Computed values

crystal; symmetry; functional; formation energy per atom [eV per atom]; experiment
antifluorite Li2Te; Fm-3m; r²SCAN+rVV10; -1.18; formation enthalpy = -355.64 kJ/mol, or -1.2287 eV/atom (298.15 K)